First-principles data

amorphous InGaZnO4 (cooled at 3 K/ps), O atom (bonded to 1 In and 3 Zn; 2.61 Å from the defect) at an O vacancy holding two H (charge +2; as one H on metal and a hydroxyl; the missing O was bonded to 2 In, 1 Ga and 1 Zn; nearest metals Ga at 1.9 Å, Zn at 2.1 Å, In at 2.3 Å, In at 2.5 Å and Zn at 3.3 Å) by r2SCAN (remark: such values missed their lab check; a learned potential made the glass) -> quadrupole coupling C_Q of ¹⁷O -2.10 MHz, field-gradient asymmetry η 0.28
B2 ruthenium monoaluminide, relaxed using the r2SCAN functional by r²SCAN+SOC + Boltzmann transport with a constant relaxation time (remark: the same calculation in r2SCAN missed its lab check on Hall coefficients for a constant mean free path) -> ordinary weak-field Hall coefficient at 295 K (negative if electron-like) 1.26 ×10⁻¹⁰ m³/C
dissociative electron ionisation of an isolated RhH molecule (products: Rh, H⁺, 2 e⁻) by CCSD(T)//ωB97X-D3(BJ) (remark: not checked against measurements; a ground state's spin is unsure; an atom's spin-orbit lowering may be too small) -> thermochemical threshold energy at 0 K 16.48 eV
4H-carborundum, boron interstitial, spin-polarized, total moment 0 μB at charge state +3 and 1 μB at charge state +2, not the lowest-energy structure but a metastable one at charge state +2 by HSE06 (remark: one vibration describes it poorly; from an extrapolated curve; such barriers missed their lab check, and real ones can be far lower) -> classical capture barrier from the configuration-coordinate curves (electron capture at charge +3) 0.06 eV, Marcus capture barrier (electron capture at charge +3) 0.07 eV, Marcus capture barrier (hole capture at charge +2) 0.02 eV
methylated amorphous SiO2 with 2.8 Si-CH3/nm² and 1.4 OH/nm² (model of SiOCH), reaction ethanedithiol → C2H5S2* + H* (by S-H scission, opening one of the surface's Si-O bonds; ethanedithiol = 1,2-ethanedithiol), 1.45 nm² surface unit cell by r²SCAN+rVV10 (remark: one patch of a glass that a learned potential made; the slab may have a lower form) -> Bader charge of the reacting Si atom at the transition state 3.26 e, Bader charge of the reacting O atom at the transition state -1.57 e, Bader charge of the reacting S atom at the transition state -0.52 e, Bader charge of the reacting H atom at the transition state 0.44 e
CCHCH(O)CHCC on Ru(10-11) by RPBE//rev-vdW-DF2 (remark: the same calculation in rev-vdW-DF2 missed its lab check) -> formation energy (against CH4(g), H2O(g) and H2(g)) 8.14 eV
dissociation step *CC(O)C(O)O → *CCO + *CO2 on the (111) facet of Cu by RPBE//rev-vdW-DF2 (remark: not checked against measurements) -> reaction energy (each species adsorbed separately) -2.22 eV
wurtzite Al0.83Sc0.17N alloyed with In at 2.08% of the cation sites, fully relaxed Al39Sc8InN48 supercell, one special quasi-random structure by r²SCAN+rVV10 -> static permittivity perpendicular to c (at fixed strain) 8.69, static permittivity along c (at fixed strain) 10.85